DFT results

niobium monocarbide (10$\bar{1}$0) [P6$_{3}$/mmc], 21.6 Å thick by DFT (PBE) => ⟨d$_{NN}$⟩ 2.220 Å, slab thickness between the outermost nuclei 20.17 Å, min. internuclear distance 2.152 Å